Computed values

At the CCSD(T)//ωB97X-D3(BJ) level, the appearance of Cl⁺ from gaseous TaCl₂(NH₂) under electron impact (co-products: TaCl(NH₂) + 2 e⁻) (remark: not checked against measurements; a ground state's spin is unsure) shows a thermochemical reaction threshold ΔE(0 K) of 17.74 eV. At the RPBE ΔSCF on r²SCAN+rVV10 geometries level, a surface Rh atom (bonded to 9 Rh, and to N of the adsorbate; 0.1 Å above the adsorbate-free surface's top heavy atom) beside intact adsorbed pyrrole on adsorbate-free Rh (111) facet (at a coverage of 1.01/nm²) (remark: its lab check passed, but had no case like this) shows a Rh 3d5/2 binding energy (referenced to the Fermi level, calibrated to one measured line) of 307.09 eV and a Rh 3d5/2 relative binding energy (substrate line set to zero) of -0.13 eV. At the r²SCAN on r²SCAN+rVV10 geometries level, a surface Al atom (bonded to 4 O, and to O of the adsorbate; 1.6 Å below the adsorbate-free surface's top heavy atom) beside intact adsorbed Hf(OMe)4 on amorphous Al2O3 with 7.2 OH per nm² (coverage 0.90 per nm²) (remark: one small patch, and a learned potential made the glass; the surface is metastable, as it has a lower form; partly dissociated, with a bond stretched by over 18%; a bond of the surface opens) shows an Al Bader charge (ground state) of 2.50 e and a net Bader charge of the core-ionized aluminum atom, core-hole charge included of 2.96 e. At the optB88-vdW//rev-vdW-DF2 level, the surface step SiI* + H* → HI* + Si* over Ni/Si-terminated NiSi(111) (remark: not checked against measurements) shows a reaction energy relative to isolated adsorbed species, without coadsorbate interactions of 1.56 eV. At the RPBE//rev-vdW-DF2 level, the reaction of adsorbed MoOCl₄ with adsorbed BH₂ to form adsorbed MoOCl₃ and BH₂Cl on Mo(321) (remark: this method puts whole depositions too far uphill) shows a reaction energy relative to isolated adsorbed species, without coadsorbate interactions of -0.26 eV. At the LDA level, Sc-doped wurtzite AlN with Sc on 25% of cation sites (ε = -2% (biaxial), (0001) film, Al₃₆Sc₁₂N₄₈ SQS supercell, collective wurtzite-to-wurtzite inversion via the layered-hexagonal geometry) shows a P_s along c (ΔP/2) of 129.6 μC cm⁻². According to rev-vdW-DF2 on r²SCAN+rVV10 geometries, Ni adatom on porous free-standing graphene lacking one six-atom ring, with 6 in-plane O atoms taking the place of the rim atoms (remark: the same calculation in r2SCAN+rVV10 missed its lab check) has an E_sheet + E_free atom − E_sheet+atom at the most stable site of 1.45 eV and an energy of the most strongly bound site measured from the adatom state on the pristine sheet of 0.06 eV. At the RPBE level, a pseudomorphic V film on fcc Co(111) (remark: the same calculation in r2SCAN+rVV10 missed its lab check on wetting) shows a ΔE_f (ML 1) per atom vs. unstrained bulk metal, negative for wetting of 0.46 eV, a layer-resolved formation energy per atom, ML 2, relative to unstrained bulk metal of 0.16 eV, a layer-resolved formation energy per atom, ML 3, relative to unstrained bulk metal of 0.25 eV, a formation energy of the first monolayer per unit area, from the bulk metal and the bare substrate of 1.34 J/m² and a cohesive energy per atom of the first monolayer on the substrate, including film–substrate bonding, vs. free atoms (positive = bound) of 4.37 eV. According to r²SCAN+rVV10, the etch reaction InF3(s) + 2 HNMe2(g) → InF(NMe2)2(g) + 2 HF(g) of InF₃ bulk (R-3c) has a ΔE_rxn per atom removed (overall reaction) of 4.63 eV. At the DD-r²SCAN level, a Cu-for-Hf substitution (CuHf) in m-HfO₂ (total magnetization (μB): 2 for q = -1, 1 for q = -2, metastable minimum for q = -1) (remark: such values missed their lab check) shows an energy released on relaxing charge state -1 from the equilibrium geometry of charge state -2 to its own of 1.27 eV, a Huang–Rhys factor for lattice relaxation after the charge-state change -2 → -1, evaluated in charge state -1 of 40, a ħΩ (charge -1, -1/-2 configuration coordinate) of 27 meV, an energy released on relaxing charge state -2 from the equilibrium geometry of charge state -1 to its own of 1.48 eV, a Huang–Rhys factor for lattice relaxation after the charge-state change -1 → -2, evaluated in charge state -2 of 44 and a ħΩ (charge -2, -1/-2 configuration coordinate) of 29 meV. At the r²SCAN with HSE06 band edges level, a Li-for-Si substitution (LiSi) in 3C-SiC (Δμ_i = 0 for all elements, relative to the elemental phases) (remark: not checked against measurements) shows a formation energy ΔE_f with the Fermi level at the center of the bandgap of 5.49 eV and a most stable charge state with the Fermi level at midgap of 0.00 e. According to ωB97M-V//ωB97X-D3(BJ), the gas-phase dissociation HfCp(OMe) → Hf(OMe) + Cp (remark: not checked against measurements; spin-contaminated) has a BDE at 0 K of 4.31 eV. According to r²SCAN+rVV10, perovskite (SrHfO₃)_8 containing 1 Hf-site Mg and 2 Sr-site La (lowest-energy config. found, stress = 0, SG P1, pseudocubic a ≤ b ≤ c) (remark: not checked against measurements; includes local shifts around the defects) has an avg. Hf polar shift ∥ a of 0.002 Å, a site-averaged Hf polar displacement δ_b of 0.008 Å, a mean Hf polar displacement along the c axis of 0.007 Å and an ionic polarization calculated from formal charges of 3.7 μC cm⁻². At the ωB97X-D3(BJ) level, gaseous BCl2(NCO)⁺ (doublet, cation of: dichloro(isocyanato)borane) shows a r(B-Cl) (center to ligand) of 1.780 Å, a distance between the boron and nitrogen atoms of 1.334 Å, a Cl-B-Cl bond angle of 93 ° and a Cl–B–N angle of 133 °. At the r2SCAN level, an O atom (bonded to 2 In and 1 Ga; 3.19 Å from the defect) (the higher in shift of 2 such) at an O vacancy (charge 0; the missing O was bonded to 3 In and 1 Ga; nearest metals In at 1.9 Å, In at 2.2 Å, In at 2.5 Å, Ga at 3.1 Å and Ga at 3.5 Å) in amorphous In-Ga oxide (In:Ga = 3:1) (remark: not checked against measurements; a learned potential made the glass; it may ionize in a larger cell; includes a lasting rearrangement of the glass; with the core hole its sign may differ) shows an initial-state O 1s core-level shift (CLS) from the mean O binding energy in the defect-free film of -0.18 eV and a change in the atom's initial-state O 1s binding energy on introducing the defect of -0.01 eV. According to r2SCAN, a complex of a P-for-Si substitution and a H interstitial (P_Si–Hᵢ) in sinoite (Si₂N₂O) (charge state -2) (remark: such values missed their lab check) has an O 1s binding energy shift relative to defect-free bulk in the initial-state approximation (single atom 4.2 Å from the defect centre) of -1.55 eV and a N 1s binding energy shift relative to defect-free bulk in the initial-state approximation (single atom 4.3 Å from the defect centre) of -1.57 eV. At the ωB97M-V//PBE0-D3(BJ) level, the gas-phase reaction Ta(OEt)5 + NH3 → Ta(NH2)(OEt)4 + EtOH (remark: not checked against measurements; the saddle lies below the separated products; the barrier from the reactants' complex may be much higher) shows a ΔH^‡ at 298 K for one step, referenced to isolated reactants of 12.3 kJ/mol, a Gibbs free energy of activation at 298 K and 1 bar (one step, relative to separated reactants) of 60 kJ/mol, a Gibbs free energy of activation at 500 K and 1 bar (one step, relative to separated reactants) of 93 kJ/mol and a Gibbs free energy of activation at 700 K and 1 bar (one step, relative to separated reactants) of 125 kJ/mol. At the scalar-relativistic r²SCAN level, an isolated pair of neutral Tc and Lu atoms (lowest electronic state found, spin-unrestricted) shows a N_α − N_β at R = 1.5 Å of 0.00, a N_α − N_β at R = 1.6 Å of 0.00, a N_α − N_β at R = 1.8 Å of 2 and a N_α − N_β at R = 2 Å of 2. According to transition-state theory on PBE0-D3(BJ), the gas-phase reaction MoO2Br2 + SiH4 → MoO2HBr + SiH3Br (remark: not checked against measurements) has a log10 of the effective first-order rate constant in s⁻¹ for 100 Pa of coreactant at 200 °C of -8.2, a log10 of the effective first-order rate constant in s⁻¹ for 100 Pa of coreactant at 300 °C of -6.3 and a log10 of the effective first-order rate constant in s⁻¹ for 100 Pa of coreactant at 400 °C of -4.9. At the ωB97M-V//ωB97X-D3(BJ) level, gaseous HfCpF (name: (cyclopentadienyl)fluorohafnium) shows a Hf 5d character of the excess-electron orbital in the relaxed anion of 76 %, a C 2p character of the excess-electron orbital in the relaxed anion of 11 %, a Hf 6s character of the excess-electron orbital in the relaxed anion of 8 %, an excess-electron MO fraction outside the free atoms' occupied AO shells (optimized anion) of 5 % and a root-mean-square radius of the excess electron's orbital at the optimized anion geometry of 1.8 Å. At the r²SCAN+rVV10 level, Y-doped tetragonal (P42/nmc) Hf₀.₅Zr₀.₅O₂ with Y on 6.25% of cation sites and compensating vacancies on 1.56% of O sites (polar-phase (111) in-plane lattice, ε_∥ = +1%, this phase in its lowest-energy epitaxial orientation, single quasirandom Hf₁₅Zr₁₅Y₂O₆₃ supercell) (remark: this method missed its lab check; the tetragonal cell is distorted, and is tetragonal only on average) shows a relative energy with respect to the ferroelectric Pca2_1 film of 16.5 meV per formula unit. At the r2SCAN level, a complex of C at a substitutional site and a Ni interstitial (C_Si–Niᵢ) in diamond cubic Si (Fd3̄m, no. 227) (charge 0, Cs symmetry, local vibrational mode: the highest of 3 found about its light atoms) (remark: further local modes may be missing) shows a harmonic isotopic shift Δν relative to ¹²C on ¹³C labeling of the defect's C atom of -19.5 cm^-1. At the LDA level, wurtzite Al0.75Sc0.25N with La on 8.33% of the cation sites ((0001) film at +1% biaxial strain, one quasi-random Al32Sc12La4N48 cell, lowest unconstrained path found for polarization reversal in 48 formula units) (remark: not checked against measurements) shows a polarization reversal barrier of 55.6 meV per formula unit. At the PW6B95-D3(BJ)//ωB97X-D3(BJ) level, a ligand-exchange intermediate for TaI₅(g) + AlH₃(g) → TaHI₄(g) + AlH₂I(g) (singlet spin state, old bonds retained alongside the new) (remark: not checked against measurements) shows a ΔH(298 K) relative to separated reactants of -145.0 kJ/mol. At the r2SCAN level, the Ir/B/Ir sandwich with fcc (111) leads and an B coverage of 12.1 atoms/nm² (layers from bottom to top, close-packed rows in parallel, the two leads related by a twin) (remark: an idealized interface) shows a net areal charge of the B from Bader (QTAIM) partitioning of 4.8 e/nm². According to rev-vdW-DF2, atomic C on the Ru/Si-terminated CsCl-type RuSi(110) surface (1.4 C/nm², most stable site) has a maximum host-atom displacement of 0.38 Å and a lattice distortion energy of the host of 0.66 eV. At the r²SCAN+rVV10 level, an O atom (in C3H9AlNO; bonded to C and Al; accepting 2 H bonds from N) of the adsorbed product of the step N-AlMe(OiPr)* + NH3 → N-Al(NH2)(OiPr)* + CH4 (earlier: AlMe2(OiPr) monomer binds at N-H and loses Me as CH4) on NH₂- and NH-covered beta-phase Si₃N₄(0001) (6.0 and 6.0 per nm², respectively) (at a coverage of 0.67/nm²) (remark: the product may have lower forms) shows an interatomic distance between bonded O and C atoms of 1.43 Å, an interatomic distance between bonded O and Al atoms of 1.79 Å, a shortest H-bond length H···A (accepted from N) of 1.90 Å and a height h above the top non-H atom of the adsorbate-free slab of 0.7 Å. At the a collision-limit estimate on r²SCAN-D4//PBE0-D3(BJ) level, the gas-phase reaction Si(CF3)(NMe2)3 → Si(NMe2)3 + CF3 (remark: not checked against measurements) shows an upper-bound log10 k(p→∞) at 200 °C, with k in s⁻¹ of -19.3, an upper-bound log10 k(p→∞) at 300 °C, with k in s⁻¹ of -12.5 and an upper-bound log10 k(p→∞) at 400 °C, with k in s⁻¹ of -7.7. At the LAK on r²SCAN geometries level, an In atom (neighbours O at 2.08, 2.11, 2.21, 2.25, 2.42 and 2.46 Å; nearest metal Ga at 3.18 Å; 5.35 Å from the defect) at an O vacancy (charge +1; the missing O was bonded to 2 In, 1 Ga and 1 Zn; nearest metals Zn at 1.8 Å, In at 2.0 Å, Ga at 2.1 Å, In at 3.1 Å and Ga at 3.6 Å) in InGaZnO₄ quenched into the amorphous state at 3 K ps⁻¹ (remark: a learned potential made the glass; it may ionize in a larger cell; this form is never the stable one in HSE06) shows a spin-up minus spin-down s-electron count in the atomic PAW sphere of 0.003 electrons, an on-site p spin magnetisation within the PAW radius of 0.001 electrons and a d-orbital spin population in the atom's PAW sphere of 0.000 electrons. At the HSE06 level, a complex of an As-for-Si substitution and a F interstitial (As_Si–Fᵢ) in α-quartz SiO₂ (charge -1, spin 1/2, about C1 symmetry, nucleus: F with 1 As at 1.84 Å, part of the defect, 1.84 Å from the atom with the most spin) (remark: this charge is never the stable one) shows a Voronoi spin population of the atom of 0.085 electrons, a site-projected net spin of s character (PAW sphere) of 0.003 electrons and a spin-up minus spin-down p occupation in the atom's PAW sphere of 0.071 electrons. At the PBEsol ΔSCF on r²SCAN+rVV10 geometries level, a Ti atom (bonded to 2 Cl and 10 C) of gaseous dichlorobis(cyclopentadienyl)titanium (TiCp2Cl2) (free molecule) (remark: its calibration, in a metal, may not carry over; less sure for a transition metal in a compound) shows a Ti 2p3/2 binding energy (referenced to the vacuum level, calibrated to one measured line) of 462.24 eV. According to scalar-relativistic ωB97M-V, an isolated pair of neutral Cr and Zr atoms (lowest electronic state found, relative to the separate atoms) (remark: not checked against measurements) has a two-body interaction energy at 2 Å separation of -0.422 eV.